First-principles data

RuTi [#221], nitrogen at an interstitial site (N_i), under 1 bar each of NH3 and H2, if no compound forms by r2SCAN+rVV10 on rescaled r2SCAN geometries (remark: not checked against measurements; beyond the dilute limit, so only a formal value) => log₁₀ ceq (dissolved N atoms per host atom, T = 400 °C) -1.4, log₁₀ ceq (dissolved N atoms per host atom, T = 800 °C) -0.1